[ωB97X-D3(BJ)] gas-phase transition state of Ta(CH3)3Cl2 + SiH3N(CH3)2 -> Ta(N(CH3)2)(CH3)3Cl + SiH3Cl (ligand exchange), on the singlet surface: magnitude of the imaginary frequency = 117 cm-1, total Hirshfeld charge on the first reactant's atoms = 0.00 e
[ωB97M-V/SMD//B3LYP-D4] Si(CH3)3-NHSiH3 + OH⁻ + N(CH3)4⁺ reaction (aqueous, Si-N cleavage, SiCN cluster model), explicit solvation by 3 extra waters, 1 molar etchant in preassociated form, associative channel (remark: this method missed its lab check): electronic energy of the reactant complex relative to the separated reactants = -35.2 kJ/mol, electronic energy of the first transition state relative to the separated reactants (Si-O forms) = 15.6 kJ/mol, electronic energy of the intermediate relative to the separated reactants (adduct) = 8.2 kJ/mol, electronic energy of the second transition state relative to the separated reactants (Si-N breaks and H transfer) = 26.0 kJ/mol, electronic energy of the product complex relative to the separated reactants = -82.4 kJ/mol
[PBEsol on r2SCAN+rVV10 geometries] a shorted capacitor of polar (Pca21) ZrO2 (001) between W(110) electrodes, 8 cation planes thick, bcc W strained to fit the film, abrupt single-domain model, polarization counted from cubic fluorite, with 1/2 O removed and 1/2 F added for each outermost cation at its top interface, polarized away from the top interface (remark: not checked against measurements; includes any change in the interface's reconstruction): energy change from the stoichiometric interface (relative to O2 and F2 at 0 K, uncorrected) = 0.47 eV per O replaced
[HSE06 on r2SCAN geometries] glassy Ga2O3, O atom (bonded to 3 Ga; 2.99 Å from the defect) at an O vacancy holding two H (charge 0; as two H on metals; the missing O was bonded to 3 Ga; nearest metals Ga at 1.8 Å, Ga at 1.9 Å, Ga at 2.0 Å, Ga at 2.8 Å and Ga at 3.2 Å) (remark: such values missed their lab check; a learned potential made the glass): quadrupole coupling C_Q of ¹⁷O = 5.73 MHz
[r2SCAN meta-GGA] C solute atom at the [1-10]-axis Σ11 symmetric tilt CSL boundary on the (113) plane of fcc Au, best interstitial site found, one segregated atom per 0.71 nm² of boundary plane (remark: this method missed its lab check): segregation energy from an interstitial site in bulk Au (negative if bound) = -0.55 eV
[LDA on r2SCAN+rVV10 geometries] a free-standing (101) film of 3 cation layers cut from tetragonal (P42/nmc) Hf0.5Zr0.5O2, indexed on a 3.6 × 3.6 × 5.2 Å cell, Hf and Zr in alternate planes, with 4 H2O taken up on each face per 45 Å² cell (remark: the same calculation in r2SCAN+rVV10 missed its lab check; the bare film is only metastable; it may have no barrier to the lower form; only metastable): energy change from the bare film (per H2O taken up, negative if favorable) = -1.477 eV
[LAK on r2SCAN geometries] gallium zinc oxide (amorphous, 5 Ga per 1 Zn), Zn atom (bonded to 4 O at 1.94 to 2.06 Å), non-defective cell, melt-quench realization 5 (remark: such values missed their lab check; a learned potential made the glass): quadrupole coupling C_Q of ⁶⁷Zn = -14.6 MHz
[GGA-PBEsol] clean InAs(110) slab, band of the symmetric C-H stretch of CH3 bonded to N (one mode per cell) at the reacting site after the step SiMe3(NMe2) → SiMe3* + NMe2*, computational cell 1.6 nm² in area (remark: the product may have lower forms): harmonic wavenumber = 2799 cm-1
[RPBE//r2SCAN+rVV10] clean Ge/Si(001)-(2×1) surface with three Ge layers on top, reaction SiH4(g) → SiH3* + H* (dissociative adsorption) at the two atoms of one dimer (bare Ge and bare Ge), slab model with a 2.36 nm² lateral cell (remark: not checked against measurements): adsorption energy before reaction (negative if bound) = 0.20 eV, reaction energy (from the separated reactants to the product) = -0.74 eV
[harmonic transition-state theory on rev-vdW-DF2] surface step SiH2OC(CH3)(CHC(CH3)(O))* → SiHOC(CH3)(CHC(CH3)(O))* + H* on the Pt(111) surface (remark: this method missed its lab check on barriers; the saddle is mainly another motion than the bond's breaking): log10 of the forward rate constant in s⁻¹ (200 °C) = 12.3, log10 of the forward rate constant in s⁻¹ (300 °C) = 12.4, log10 of the forward rate constant in s⁻¹ (400 °C) = 12.5, log10 of the backward rate constant in s⁻¹ (300 °C, per site at unit coverages) = 2.2
[LAK on r2SCAN geometries] amorphous 1:1:2 indium-gallium-zinc oxide, O atom (neighbours Zn at 1.91 Å (which has 4 O), Zn at 2.05 Å (5 O), In at 2.16 Å (5 O), In at 2.42 Å (5 O); 2.99 Å from the defect) at an O vacancy holding two H (charge 0; as two H on metals; the missing O was bonded to 2 In and 2 Zn; nearest metals Zn at 1.8 Å, In at 2.2 Å, In at 2.4 Å, Zn at 2.6 Å and Ga at 3.3 Å) (remark: such values missed their lab check; a learned potential made the glass): quadrupole coupling C_Q of ¹⁷O = 1.01 MHz, field-gradient asymmetry η = 0.64
[rev-vdW-DF2//r2SCAN+rVV10] non-crystalline SiO2 bearing 4.1 surface OH groups per nm², reaction O-H* + O-Al(acac)2* → (O)2Al(acac)* + Hacac (later ligand exchange; following O-H* + Al(acac)3 → O-Al(acac)2* + Hacac; the grafted Al is bonded to one O of the surface), simulation box cross-sectional area: 1.45 nm2 (remark: not checked against measurements; may be largely strain; one patch of a glass that a learned potential made): reaction energy (to the separated products) = 1.68 eV, reaction energy (to the adsorbed products, before desorption) = 1.01 eV, desorption energy of the gaseous product = 0.67 eV
[HSE06 hybrid DFT] zircon-type ZrSiO4, interstitial boron diffusion, path: the lowest for long-range travel, charge -1 (remark: a rival form or path lies close; not checked against measurements): migration volume (positive if pressure raises the barrier) = -3.9 Å³, slope of the migration barrier with tensile biaxial strain in the (001) plane = 64 meV/%, slope of the migration barrier with tensile strain under uniaxial stress along [100] (minimum over orientations) = 4 meV/%, slope of the migration barrier with tensile strain under uniaxial stress along [100] (maximum over orientations) = 57 meV/%
[r2SCAN molecular dynamics] bare In0.5Ga0.5As(110), recoil ejection of Ga from the surface, kick 25° from the outward normal at a random open azimuth to the Ga atom, which has 3 Ga-As bonds to the surface and lies 0.84 Å below the highest atom, 1.46 nm² cell at 0 K (remark: not checked against measurements): outward kinetic energy left to the Ga once it has escaped (estimated after a recoil of 7.027 eV) = 0.07 eV, outward kinetic energy left to the Ga once it has escaped (estimated after a recoil of 7.603 eV) = 0.60 eV, outward kinetic energy left to the Ga once it has escaped (estimated after a recoil of 9.368 eV) = 2.03 eV
[r2SCAN meta-GGA] zinc-blende GaAs (F-43m), S on As's site next to interstitial H, net spin 0 μB at charge +2 and 1 μB at charge +1, in a metastable form at charge +1 (remark: one charge is never the lowest (negative U); the pair isn't bound at some charges; such values missed their lab check): relaxation energy (charge +2, from the geometry of charge +1) = 0.35 eV, Huang Rhys factor (charge +2, from the geometry of charge +1) = 18, effective phonon energy (charge +2, along the +2/+1 configuration coordinate) = 19 meV, effective phonon energy (charge +1, along the +2/+1 configuration coordinate) = 17 meV, emission width at 0 K (hole capture at charge +1) = 0.19 eV
[BEEF-vdW on rescaled rev-vdW-DF2 geometries] inward diffusion of O at the Al-terminated Al3Ta(110) surface, 1.4 O atoms/nm², from its most stable site up to 2.15 Å deep to that 2.15 to 5 Å deep (remark: not checked against measurements; not the effective barrier, as the route passes a lower minimum that would trap the atom): energy of the saddle point relative to the starting site (without zero-point energy) = 0.61 eV